Computed values

Q: What does mBEEF give for H2 La1 O4 Yb1 (Pm, monoclinic) (remark: doubtful: the cell and its end members may not have kept one structure)?
A: The energy relative to the composition-weighted average of YbHO2 and LaHO2 in their P21/m forms is 31.08 meV atom⁻¹.